Simulation summary

rhombohedral Zn2AsBr [R3m, #160] by PET-OMat-S (machine-learned potential) (remark: doubtful: it relaxed to a cell whose proportions differ from the given one's by over 8%) -> lowest Γ-point phonon frequency excluding acoustic modes (imaginary reported as negative) 45.42 cm-1
Pb2TiHfO6 [Amm2], at 6 GPa by GGA-PBE -> volume 13.1 Å³ per atom
rock-salt ZrC [Fm-3m] by LDA -> mass per unit volume 6.828 g cm⁻³, mean nearest-neighbor separation 2.324 Å, unit cell dimension a 4.648 Å, average nearest-neighbor distance at the 6-coordinate Zr site 2.324 Å; vs measured: density 6.6 g/cm³ (cubic, 293 K), a = 4.689 Å (NaCl type)
WSnS4, sheet by GGA-PBEsol (remark: doubtful) -> DOS near EF (about ±0.2 eV) 0.277 states/eV per atom